Calculated properties

PBE0 gives B<sub>2</sub>SO<sub>6</sub> in #122 an enthalpy of formation of -1.9 eV/atom. DFT-r2SCAN gives ZnAl<sub>2</sub>Se<sub>4</sub> in #121 an enthalpy of formation of -1.0 eV/atom. HSE06+D3 gives BeGeF<sub>4</sub> in #146 an enthalpy of formation of -2.6 eV/atom. DFT-r2SCAN predicts that AgCdSi<sub>3</sub>As<sub>5</sub> in #1 has an enthalpy of formation of -0.1 eV/atom. DFT-PBE gives BiI<sub>3</sub> in #167 an enthalpy of formation of -0.4 eV/atom. In the lab, BiI3 (R-3) shows a formation enthalpy of -150 kJ/mol (298 K). DFT-r2SCAN gives Rb2GaTa3O10 in Cm an enthalpy of formation of -2.8 eV/atom. r2SCAN+rVV10 predicts that KBa<sub>2</sub>GdTe<sub>4</sub> in #42 has an enthalpy of formation of -1.8 eV/atom. DFT-r2SCAN predicts that PbBi<sub>2</sub>O<sub>6</sub> in #162 has an enthalpy of formation of -1.0 eV/atom. DFT-r2SCAN gives RuCrLa2O6 in P2_1/c an enthalpy of formation of -2.8 eV/atom. r2SCAN+U+rVV10 gives CuVBr<sub>4</sub> in #13 an enthalpy of formation of -0.8 eV/atom. r2SCAN+rVV10 gives LuBi2O4Br in P4/mmm an enthalpy of formation of -2.2 eV/atom. DFT-PBE predicts that BaEr<sub>2</sub>O<sub>4</sub> in #227 has an enthalpy of formation of -3.3 eV/atom. DFT-PBE predicts that Ba<sub>2</sub>AuC<sub>2</sub> in #12 has an enthalpy of formation of -0.2 eV/atom. DFT-r2SCAN gives Na<sub>2</sub>Li<sub>6</sub>PtO<sub>6</sub> in #148 an enthalpy of formation of -1.7 eV/atom. r2SCAN+U gives Cr<sub>2</sub>O<sub>2</sub>(TeO<sub>3</sub>) in #40 an enthalpy of formation of -1.7 eV/atom. DFT-r2SCAN gives Cs<sub>4</sub>Ag<sub>2</sub>Te<sub>3</sub> in #63 an enthalpy of formation of -0.8 eV/atom. DFT-r2SCAN gives T-La2CuO4 in I4/mmm an enthalpy of formation of -2.8 eV/atom. DFT-r2SCAN gives SmPdTl in #189 an enthalpy of formation of -0.7 eV/atom. r2SCANh predicts that KMnTe<sub>2</sub> in #119 has an enthalpy of formation of -0.8 eV/atom. r2SCAN+U+rVV10 predicts that LaMoO3 in Pnma has an enthalpy of formation of -3.0 eV/atom. DFT-r2SCAN predicts that Li<sub>2</sub>Zn<sub>3</sub>O<sub>4</sub> in #115 has an enthalpy of formation of -1.7 eV/atom. r2SCAN+U predicts that TlCoF<sub>4</sub> in #123 has an enthalpy of formation of -2.1 eV/atom. DFT-PBE predicts that Ru3USi2 in P6/mmm has an enthalpy of formation of -0.5 eV/atom. DFT-PBE predicts that Ca<sub>2</sub>Pb in #62 has an enthalpy of formation of -0.6 eV/atom. As measured, Ca2Pb (Pnma) has a formation enthalpy of -209.2 kJ/mol, or -0.7227 eV/atom (orthorhombic, 298 K). DFT-r2SCAN gives NaLuPd6O8 in Pm-3 an enthalpy of formation of -1.3 eV/atom. DFT-r2SCAN gives TlScZrS<sub>6</sub> in #12 an enthalpy of formation of -1.3 eV/atom. DFT-r2SCAN gives Mn<sub>4</sub>CSe<sub>2</sub> in #98 an enthalpy of formation of -0.2 eV/atom. r2SCAN+rVV10 gives SmSbTe in P4/nmm an enthalpy of formation of -1.4 eV/atom. r2SCAN+D4 gives SeO3Cl2 in Cm an enthalpy of formation of -0.2 eV/atom. DFT-HSE06 gives K<sub>4</sub>BaO<sub>3</sub> in #44 an enthalpy of formation of -1.4 eV/atom. DFT-PBE predicts that K<sub>2</sub>PtAs<sub>2</sub> in #63 has an enthalpy of formation of -0.4 eV/atom. DFT-PBE gives Tm<sub>2</sub>BeSiO<sub>6</sub> in #14 an enthalpy of formation of -3.0 eV/atom.